Task: estimate the GGA-PBEsol result for AuCuCs2Cl2Br4 (No. 139) (-3% axial strain in the [100] direction).
Answer: energy relative to the unstrained cell 1.888 meV/atom and uniaxial stress, positive in tension -0.671 GPa